Simulation summary

* C20Sb3O2F5 in P1, no. 1: a learned potential, on a structure that the potential relaxed and DFT didn't V_MLIP (MLIP-relaxed geometry, not DFT-relaxed) 13.24 A^3/atom, ΔEf with both energy and relaxation from an ML potential instead of DFT -0.671 eV per atom, MLP-predicted formation energy with respect to competing phases for a structure relaxed by the MLP only, without DFT 38 meV atom⁻¹
* MnGe5Ta2O16 in Pmmm, no. 47: a learned potential, on a structure that the potential relaxed and DFT didn't V_MLIP (MLIP-relaxed geometry, not DFT-relaxed) 10.08 A^3/atom, ΔEf with both energy and relaxation from an ML potential instead of DFT -2.253 eV per atom, MLP-predicted formation energy with respect to competing phases for a structure relaxed by the MLP only, without DFT 102 meV atom⁻¹
* Na7Mn2Cl9F2 in Immm, no. 71: a learned potential, on a structure that the potential relaxed and DFT didn't V_MLIP (MLIP-relaxed geometry, not DFT-relaxed) 20.93 A^3/atom, ΔEf with both energy and relaxation from an ML potential instead of DFT -2.157 eV per atom, MLP-predicted formation energy with respect to competing phases for a structure relaxed by the MLP only, without DFT 41 meV atom⁻¹
* LiCoSbO4 in P21/m, no. 11: a learned potential, on a structure that the potential relaxed and DFT didn't V_MLIP (MLIP-relaxed geometry, not DFT-relaxed) 11.26 A^3/atom, ΔEf with both energy and relaxation from an ML potential instead of DFT -1.687 eV per atom, MLP-predicted formation energy with respect to competing phases for a structure relaxed by the MLP only, without DFT 82 meV atom⁻¹
* SrSb in Cmce, no. 64: a learned potential, on a structure that the potential relaxed and DFT didn't V_MLIP (MLIP-relaxed geometry, not DFT-relaxed) 34.65 A^3/atom, ΔEf with both energy and relaxation from an ML potential instead of DFT -1.017 eV per atom, MLP-predicted formation energy with respect to competing phases for a structure relaxed by the MLP only, without DFT 104 meV atom⁻¹
* TlAgF6 in P-1, no. 2: a learned potential, on a structure that the potential relaxed and DFT didn't V_MLIP (MLIP-relaxed geometry, not DFT-relaxed) 14.69 A^3/atom, ΔEf with both energy and relaxation from an ML potential instead of DFT -1.349 eV per atom, MLP-predicted formation energy with respect to competing phases for a structure relaxed by the MLP only, without DFT 36 meV atom⁻¹
* MnTi5Sb2O16 in Pmmm, no. 47: a learned potential, on a structure that the potential relaxed and DFT didn't V_MLIP (MLIP-relaxed geometry, not DFT-relaxed) 10.70 A^3/atom, ΔEf with both energy and relaxation from an ML potential instead of DFT -2.689 eV per atom, MLP-predicted formation energy with respect to competing phases for a structure relaxed by the MLP only, without DFT 33 meV atom⁻¹
* Ba2Sr2Os2O9 in P321, no. 150: a learned potential, on a structure that the potential relaxed and DFT didn't V_MLIP (MLIP-relaxed geometry, not DFT-relaxed) 14.36 A^3/atom, ΔEf with both energy and relaxation from an ML potential instead of DFT -2.297 eV per atom, MLP-predicted formation energy with respect to competing phases for a structure relaxed by the MLP only, without DFT 8 meV atom⁻¹